{"formula": "monoclinic Sr2LaO3", "sg": "C2/m, #12", "xc": "MACE-MPA-0 (machine-learned potential)", "average volume per atom [Å³/atom]": 18.1}
{"formula": "tetragonal Pt2AuCu5", "sg": "I4/mmm, #139", "xc": "PET-OMAD-S (machine-learned potential)", "average volume per atom [Å³/atom]": 13.1}
{"formula": "tetragonal LaTi2Ga4", "sg": "I4/mmm, #139", "xc": "PBEsol", "average volume per atom [Å³/atom]": 18.1}
{"formula": "V8MoW3Ni4", "sg": "I4/mmm", "xc": "HSE06", "average volume per atom [Å³/atom]": 13.1}